compound	symmetry	functional	partial DOS of Ni 3d states at E$_F$ per eV and Ni atom	partial DOS of Sb 5s states at E$_F$ per eV and Sb atom	partial DOS of Sb 5p states at E$_F$ per eV and Sb atom
orthorhombic MgNi$_6$Sb	#25	DFT (r2SCAN)	0.76	0.040	0.21